r2SCAN meta-GGA run on beta-DyAl3 (remark: 4f moments left out) finished: magnetic moment per atom = 0.0 Bohr magnetons per atom
r2SCAN+rVV10 run on monoclinic LiAlAs2O7 [C2, #5] finished: magnetic moment per atom = 0.0 Bohr magnetons per atom
r2SCAN meta-GGA run on Fe2CoAl4 [I4/mmm] finished: magnetic moment per atom = 0.3 Bohr magnetons per atom
r2SCAN meta-GGA run on Ca7Ge3N2 [I4/mmm] finished: magnetic moment per atom = 0.0 Bohr magnetons per atom
r2SCAN meta-GGA run on double perovskite Ba2CaOsO6 finished: magnetic moment per atom = 0.2 Bohr magnetons per atom
HSE06 hybrid DFT run on CsCoF6 [R-3m] finished: magnetic moment per atom = 0.0 Bohr magnetons per atom
r2SCAN+U run on monoclinic CoNb2(P2O7)3 [P2_1/c, #14] (remark: the magnetic order is undecided) finished: magnetic moment per atom = 0.1 Bohr magnetons per atom
r2SCAN meta-GGA run on YTcI [R-3m] finished: magnetic moment per atom = 0.0 Bohr magnetons per atom
LAK run on hexagonal SrP [P-62m, #189] finished: magnetic moment per atom = 0.0 Bohr magnetons per atom
r2SCAN+rVV10 run on orthorhombic BaGe2 finished: magnetic moment per atom = 0.0 Bohr magnetons per atom
r2SCAN meta-GGA run on rhombohedral ZnGaAsS [R3m, #160] finished: magnetic moment per atom = 0.0 Bohr magnetons per atom
r2SCAN meta-GGA run on orthorhombic Sr2Pd3 [Cmce, #64] finished: magnetic moment per atom = 0.0 Bohr magnetons per atom